First-principles data

At the hybrid DFT (HSE06) level, the V_{Si}–S_{Si} pair in diamond cubic Si (charge +1, spin 1/2, about Cs symmetry, nucleus: S with 3 Si at 2.31 to 2.32 Å, part of the defect, 4.03 Å from the atom with the most spin) (remark: rough, as it's sensitive to the k-mesh; the isotropic part lacks core polarization) shows a smallest-magnitude principal value of the ³³S hyperfine tensor of 1.41 MHz, a ³³S HFC tensor principal component (intermediate in magnitude) of 1.52 MHz and a largest-magnitude principal value of the ³³S hyperfine tensor of 2.37 MHz.